Simulation summary

## hexagonal Ta4AlC3 (P63/mmc)
optB86b-vdW results
remark: the same as without the splitting, since it is a metal in optB86b-vdW
frequency of the highest optical mode at Γ with LO–TO splitting: 680 1/cm

## cubic SiP2O7 (Pa-3)
revPBE+D3 results
frequency of the highest optical mode at Γ with LO–TO splitting: 1317 1/cm

## inverse spinel MgFe2O4 (Imma)
rev-vdW-DF2 results
remark: the same as without the splitting, since it is a metal in rev-vdW-DF2
frequency of the highest optical mode at Γ with LO–TO splitting: 617 1/cm

## rock salt RbBr (Fm-3m)
LDA results
frequency of the highest optical mode at Γ with LO–TO splitting: 132 1/cm
LO phonon frequency at Γ: 132 1/cm
expt.: zone-centre LO phonon = 127 cm⁻¹ (infrared reflectivity oscillator fit)

## GaSb
HSE06+D3 results
frequency of the highest optical mode at Γ with LO–TO splitting: 247 1/cm
LO phonon frequency at Γ: 247 1/cm
expt.: zone-centre LO phonon = 241 cm⁻¹ (zincblende, single crystal, 300 K, Raman scattering)

## monoclinic Ga2S3 (Cc)
HSE06+D3 results
frequency of the highest optical mode at Γ with LO–TO splitting: 446 1/cm
expt.: Ga2S3 (γ, F-43m): zone-centre LO phonon = 10.8 THz, or 360 cm⁻¹ (298 K, infrared reflectivity)

## magnetite (Fe3O4) (Fd-3m)
rVV10 results
remark: the same as without the splitting, since it is a metal in rVV10
frequency of the highest optical mode at Γ with LO–TO splitting: 599 1/cm

## hexagonal Be (P63/mmc)
revTPSS results
remark: the same as without the splitting, since it has no polar mode
frequency of the highest optical mode at Γ with LO–TO splitting: 712 1/cm